Computed values

With DFT-LDA, we obtain for Sr2Ca2Ru4SiGe3 (I4mm) (+2.4% biaxial strain in the (001) plane, other dimensions held) a density of states within about 0.4 eV of the Fermi level of 0.419 states/eV per atom.
Calculations on TiS (Cmcm) with DFT (r2SCAN) yield a density of states within about 0.4 eV of the Fermi level of 0.610 states/eV per atom and a highest zone-centre vibration of the computed cell of 381.0 cm⁻¹.
With DFT-LDA, we obtain for Pd3LiAg2O6 (P2/m) a density of states within about 0.4 eV of the Fermi level of 0.375 states/eV per atom.
Calculations on Pb4Hg2Se5Te (P-3m1) with BEEF-vdW yield a density of states within about 0.4 eV of the Fermi level of 0.260 states/eV per atom.